β-Ga2O3 (#12), gallium-site rhenium, Ga site, CN = 6 (O), d_avg = 2.00 Å, M = 1 μB (q = +3), 2 μB (q = +2) by DD-r2SCAN (remark: such values missed their lab check) -> vertical emission energy if radiative (electron capture at charge +3) 2.90 eV, vertical photoionization energy (electron release from charge +2) 5.05 eV
α-Al2O3 (R-3c), Mo on Al's site, net spin 0 μB at charge -3 and 1 μB at charge -4, in a metastable form at charge -3 by hybrid DFT (HSE06) (remark: a lower electronic state was found; an unsure charge correction; such energies were too low in their lab check) -> vertical emission energy if radiative (electron capture at charge -3) 0.61 eV, vertical photoionization energy (electron release from charge -4) 2.75 eV, vertical emission energy if radiative (hole capture at charge -4) 5.37 eV, vertical photoionization energy (hole release from charge -3) 7.50 eV
beta-Si3N4 (P63/m), Mg on Si's site next to Si on N's site, on the N site with 3 Si neighbours at a mean 1.74 Å, net spin 1 μB at charge -2 and 0 μB at charge -3 by DFT (r2SCAN) (remark: the pair isn't bound at some charges; such energies were too low in their lab check) -> vertical emission energy if radiative (electron capture at charge -2) 0.20 eV, vertical photoionization energy (electron release from charge -3) 2.40 eV, vertical emission energy if radiative (hole capture at charge -3) 2.59 eV, vertical photoionization energy (hole release from charge -2) 4.78 eV
monoclinic HfO2 (P21/c), Nb on Hf's site next to Si on Hf's site, net spin 1 μB at charge +2 and 0 μB at charge +1 by HISS (remark: the same atoms are lower as another defect; such values missed their lab check) -> vertical emission energy if radiative (electron capture at charge +2) 4.11 eV
bixbyite In2O3 (Ia-3), Te on O's site, net spin 0 μB at charge +2 and 1 μB at charge +1 by hybrid DFT (HSE06) (remark: one charge is never the lowest (negative U); the host also self-traps holes; such energies were too low in their lab check) -> vertical emission energy if radiative (hole capture at charge +1) 1.10 eV
α-quartz SiO2, silicon-site boron adjacent to silicon-site phosphorus, M_tot = 1 μ_B at q = +1, M_tot = 0 μ_B at q = 0, metastable state at q = 0 by HISS (remark: such values missed their lab check) -> vertical emission energy if radiative (electron capture at charge +1) 5.71 eV, vertical photoionization energy (hole release from charge +1) 3.26 eV